Computed values

1. AgAsPd$_5$ (space group P4/mmm): r²SCAN net magnetization 0.00 μB/atom
2. GaLa$_3$O$_6$ (space group Cmc2$_1$): r²SCAN phonon thermal conductivity κ$_{ph}$ in the direction where it is highest, from the Boltzmann equation with r2SCAN at room temperature 4.19 W/m·K, relative increase in r²SCAN κ$_{lat}$ at room temperature on removing phonon-isotope scattering 0.06 %